{"formula": "a-HfO2 (6.7 OH/nm²)", "case": "reaction Hf(NMe2)4 → HfC8H24N4(H)* (in which the surface's O-H bond parts, with what it took from the surface in brackets; Hf(NMe2)4 = tetrakis(dimethylamido)hafnium) at a full inhibitor layer of p-toluidine (bound by toluidine + OH* → C7H8N* + H2O; 4.2 per nm²), 1.19 nm² periodic slab model", "xc": "ωB97M-V//r²SCAN+rVV10", "remark": "not checked against measurements; a product has no bond to the surface, and might desorb; one patch of a glass that a learned potential made; other bonds change too", "reaction energy with the products still adsorbed, referenced to the separated reactants [eV]": 0.69}
{"formula": "bare Ru(0001) slab", "case": "reaction Ta(NtBu)(NMe2)3 → Ta(NtBu)(NMe2)2* + NMe2* (Ta(NtBu)(NMe2)3 = (tert-butylimido)tris(dimethylamido)tantalum) at a full inhibitor layer of butanethiol (bound by BuSH → C4H9S* + ½ H2; 5.7 per nm²), cell footprint 1.57 nm², gas pressure set to 10 Pa", "xc": "transition-state theory on optB88-vdW//r²SCAN+rVV10", "remark": "not checked against measurements; a surface atom is drawn up, over an unknown barrier; from a constrained structure, not a true saddle; with estimated vibrations", "log10 of the forward rate constant from the adsorbed state (s⁻¹) at 250 °C": -58.8}